Computed values

orthorhombic ordered Rb0.5Li0.5HI2 [I222, orthorhombic] / LDA / volume 30.4 Å³/atom
tetragonal Y3LiAl2 [P4/mmm, tetragonal] / PET-MAD-S 1.6 (machine-learned potential) / lowest optical phonon at the zone centre (negative if imaginary) 78.16 cm⁻¹